First-principles data

W substituted at the Ti position in non-crystalline TiN (mean over sites) was studied in r2SCAN (remark: not checked against measurements; a learned potential made the glass), where its substitutional formation energy referenced to bulk W and bulk Ti equals 2.76 eV.
a single gas-phase pair of neutral Ni and Cd atoms (lowest electronic state found, relative to the separate atoms) was studied in scalar-relativistic LDA (remark: not checked against measurements), where its V(r = 0.7 Å) equals 603.6 eV, its V(r = 0.8 Å) equals 362.9 eV, its V(r = 0.9 Å) equals 227.4 eV, its V(r = 1 Å) equals 144.6 eV, its V(r = 1.1 Å) equals 92.18 eV and its V(r = 1.2 Å) equals 58.05 eV.
Ti substituting for Si at the asymmetric 82° grain boundary (-1 3 -2)/(-1 0 1) in C54 TiSi2 (lowest arrangement found, 9.93 antisite atoms per nm², with a the shortest axis and c the longest) was studied in PBEsol + Landauer transport (remark: the same calculation in r2SCAN missed its lab check on pure metals' clean boundaries; a lower structure may exist; may depend on the cell's size), where its area-normalized resistance equals 3.35 fΩ m², its 1 − T̄ for electrons incident from the (-1 3 -2) grain (T̄ = mean transmission probability) equals 67.7 %, its 1 − T̄ for electrons incident from the (-1 0 1) grain (T̄ = mean transmission probability) equals 68.5 % and its Landauer–Büttiker conductance per unit area equals 0.2031 ×10¹⁵ S/m².
Within PBE0-D3(BJ) on r2SCAN+rVV10 geometries, one Xe atom in densified amorphous SiO2 (at one cell's lowest site, centred 2.69 Å from the nearest atom of the undisturbed glass, closest contact Xe to O 3.01 Å) (remark: not checked against measurements; the glass is a bond-switching model) is found to have a solution energy (relative to the free gas, negative if bound) of 0.67 eV.